DFT results

Within r2SCAN, hexagonal Zn4PtRhGe2 (P-6m2, no. 187) is found to have a mean interband ε2 from 800 to 2500 nm of 20.
Ti2RuCu (P4/mmm) was studied in r2SCAN, where its mean interband ε2 from 800 to 2500 nm equals 29.
Within r2SCAN, tetragonal Bi2Pd7 (P42/mnm, no. 136) is found to have a mean interband ε2 from 800 to 2500 nm of 52.
Within r2SCAN, monoclinic Co2La2Si (C2/c, no. 15) is found to have a mean interband ε2 from 800 to 2500 nm of 43.
Within r2SCAN, tetragonal Pt2Rh5W (I4/mmm, no. 139) is found to have a mean interband ε2 from 800 to 2500 nm of 96.
Within r2SCAN, orthorhombic RhNi3Fe2 (Cmmm, no. 65) is found to have a mean interband ε2 from 800 to 2500 nm of 36.
Within r2SCAN, monoclinic AlIn2Ag8 (C2/m, no. 12) is found to have a mean interband ε2 from 800 to 2500 nm of 35.
HfMoAg (P4/nmm) was studied in r2SCAN, where its mean interband ε2 from 800 to 2500 nm equals 22.
Within r2SCAN, tetragonal Ru2Nb2La (I4/mmm, no. 139) is found to have a mean interband ε2 from 800 to 2500 nm of 29.
Within r2SCAN, tetragonal IrRhCaSi2 (I-4m2, no. 119) is found to have a mean interband ε2 from 800 to 2500 nm of 20.
Y2IrSn4 (Amm2) was studied in r2SCAN, where its mean interband ε2 from 800 to 2500 nm equals 28.
monoclinic CuPd3As (P21/m, no. 11) was studied in r2SCAN, where its mean interband ε2 from 800 to 2500 nm equals 43.